Calculated properties

Si(100)-(2×1), with one H on each dimer atom, carrying the product of Ru(dmbd)(CO)3 → Ru(dmbd)(CO)2* + CO, reaction Ru(dmbd)(CO)2* + H2 → RuH(CO)2(dmbd·H)* (and then RuC8H12O2 leaves to the gas), 1.18 nm² cell
functional: HSE06-D3(BJ)//r2SCAN+rVV10
remark: not checked against measurements; an approximate top, which may be no true saddle
activation energy from the adsorbed state: 1.47 eV
energy of the transition state with respect to the separated reactants: 1.37 eV